DFT results

formula	symmetry	case	method	remark	result
silicon	-	aluminum–iron defect pair ($\mathrm{Al_{Si}}$–$\mathrm{Fe_{i}}$), charge +1, spin 2, about Cs symmetry, nucleus: Si with 4 Si at 2.36 to 2.40 Å and 1 Fe at 2.90 Å, 2.9 Å from the atom with the most spin, mean of 2 alike	HSE06	-	spin-up minus spin-down electron count in the atom's Voronoi cell 0.006 electrons; site-projected net spin of s character (PAW sphere) 0.002 electrons; p-orbital spin population in the atom's PAW sphere 0.002 electrons; d contribution to the site's PAW-sphere spin magnetisation 0.002 electrons
4H-SiC	P63mc	W on Si's site, 4H polytype, charge -1, spin 3/2, on the hexagonal site of Si, about C3v symmetry, nucleus: Si with 4 C at 1.85 to 1.90 Å, 3.13 Å from the atom with the most spin, mean of 3 alike	r2SCAN on HSE06 geometries	-	spin-up minus spin-down electron count in the atom's Voronoi cell 0.035 electrons
monoclinic hafnia	-	lanthanum–hydrogen defect pair ($\mathrm{La_{Hf}}$–$\mathrm{H_{i}}$), charge +1, spin 1/2, about C1 symmetry, nucleus: La with 7 O at 2.28 to 2.45 Å and 1 H at 2.85 Å, part of the defect, 2.34 Å from the atom with the most spin	r2SCAN on HSE06 geometries	-	spin-up minus spin-down electron count in the atom's Voronoi cell 0.026 electrons
low quartz (silica)	-	fluorine–hydrogen defect pair ($\mathrm{F_{O}}$–$\mathrm{H_{i}}$), charge -1, spin 1/2, about C1 symmetry, nucleus: Si with 1 H at 1.63 Å, 3 O at 1.67 to 1.71 Å, 1 F at 1.68 Å and 1 Si at 2.58 Å, 2.58 Å from the atom with the most spin	DD-PBE0 on HSE06 geometries	this charge is never the stable one	spin-up minus spin-down electron count in the atom's Voronoi cell 0.110 electrons
orthorhombic disilicon dinitride oxide	Cmc2$_{1}$	silicon vacancy (VSi), charge -1, spin 1/2, about C1 symmetry, nucleus: Si with 1 O at 1.63 Å and 3 N at 1.71 to 1.74 Å, 1.71 Å from the atom with the most spin, the higher in isotropic coupling's size of 2 such	DD-PBE0 on HSE06 geometries	this charge is never the stable one	spin-up minus spin-down electron count in the atom's Voronoi cell 0.005 electrons
alpha-aluminum oxide	R$\bar{3}$c	yttrium replacing aluminum (YAl), charge +1, spin 1/2, about C1 symmetry, nucleus: Al with 5 O at 1.79 to 2.00 Å, 2.34 Å from the atom with the most spin	HSE06	-	spin-up minus spin-down electron count in the atom's Voronoi cell -0.004 electrons; site-projected net spin of s character (PAW sphere) -0.002 electrons; p-orbital spin population in the atom's PAW sphere -0.003 electrons
β-Si3N4	P63/m	Si on N's site next to a vacancy of N, charge +1, spin 1/2, on the N site with 3 Si at a mean 1.73 Å and the N site with 3 Si at a mean 1.74 Å, about C1 symmetry, nucleus: Si with 4 N at 1.72 to 1.73 Å, 2.9 Å from the atom with the most spin	DD-PBE0 on HSE06 geometries	-	spin-up minus spin-down electron count in the atom's Voronoi cell 0.011 electrons